fluorinated monoclinic ZrO2(-111), with 18.0 F per nm², etch step *ZrF5 + HCl(g) → *ZrF5-Cl + H (on 1 O) (HCl splitting its H-Cl bond), 1.33 nm² cell by r²SCAN+rVV10 (remark: not checked against measurements; a lower path may exist; a surface atom is also pulled from its site; other bonds change too; the product isn't quite the equation's; the surface is metastable, as it has a lower form) → backward barrier 0.26 eV
hydroxylated α-Al2O3(0001), with 15.3 bridging OH per nm², reaction O-H* + HfCl4 → O-HfCl3* + HCl (first ligand exchange), 1.37 nm² cell by r²SCAN+rVV10 (remark: this method missed its lab check on barriers; other bonds change too) → activation energy of the reverse reaction starting from the adsorbed products 0.89 eV
Si0.5Ge0.5(100)-(2×1), with one Cl on each dimer atom, etch step (*Si)SiCl3 + Cl(g) → *Si• + SiCl4(g) (Cl• breaking the last Si-Si back bond; once the site has reacted with 2 Cl2), 1.22 nm² cell by RPBE//r²SCAN+rVV10 (remark: r2SCAN+rVV10 missed its lab check on barriers; includes the strain of a crowded layer; one random arrangement of the alloy; other bonds change too; semilocal DFT tends to lower or remove radicals' barriers) → Ea,rev (from the adsorbed products) 5.86 eV
amorphous SiO2 with an areal OH density of 4.1 groups/nm², reaction O-H* + SiMe2(NMe2)2 → O-SiMe2(NMe2)* + HNMe2 (first ligand exchange), 1.45 nm² cell by RPBE//r²SCAN+rVV10 (remark: r2SCAN+rVV10 missed its lab check on barriers; a higher saddle may lie on the way; one patch of a glass that a learned potential made; other bonds change too; the saddle covers only a later part of the step) → activation energy of the reverse reaction starting from the adsorbed products 1.04 eV, ΔE‡_overall, largest rise from any state to a subsequent one, desorption step included 1.31 eV
regular Hf-O bond near the interface of HfO2 on Si(001), 1.7 Å into the amorphous HfO2 from interface 1, the upper (001) face of Si against HfO2, total charge 0, reaction: among the atoms of Hf-O + H2, a step that breaks Si-O and H-H and forms Si-H, O-Hf and O-H by RPBE (remark: one path at one site in one model; a more direct path may be much lower; an end point may not be fully relaxed; more than one step, with one saddle converged; not checked against measurements) → backward barrier 0.85 eV
O vacancy near the interface of SiO2 on the polar faces of GaN, 1.2 Å into the amorphous SiO2 from interface 1, the Ga face, (0001), of GaN against SiO2, total charge +1, reaction: H in the O vacancy → the vacancy + H on a nearby anion by HISS (remark: one path at one site in one model; the products have a lower arrangement; not checked against measurements) → backward barrier 1.57 eV, ΔE_rxn 1.14 eV
SiO2 on Si0.5Ge0.5(001) strained to Si, Si dangling bond (backed by two Si and one Ge, a model of the Pb1 centre) near the interface, 1.0 Å into the Si0.5Ge0.5 from interface 1, total charge +1, reaction: Si-H → bare Si + H in a nearby bond by DFT (r2SCAN) (remark: one path at one site in one model; the same calculation in HSE06 missed its lab check) → backward barrier 0.60 eV
As_2O≡Ga• centre near the interface of Al2O3 on cation-terminated In0.5Ga0.5As(001), 0.5 Å into the In0.5Ga0.5As from interface 1, the upper cation-terminated (001) face of In0.5Ga0.5As against Al2O3, total charge +1, reaction: Ga-H + H in a bond of the channel → bare Ga + H2 by DFT (r2SCAN) (remark: one path at one site in one model; the bonds that change differ from those named; the products have a lower arrangement; not checked against measurements) → backward barrier 1.06 eV